First-principles data

[r2SCAN+rVV10//rev-vdW-DF2] NO* on hfac-precovered Ru(0001) (1.3 hfac/nm²), 1.59 nm² cell, hfac: hexafluoroacetylacetonate (remark: the same calculation in rev-vdW-DF2 missed its lab check on clean surfaces; the clean surface's cell may differ in width): change in E_ads with respect to the pristine surface (positive = less strongly bound) = -0.05 eV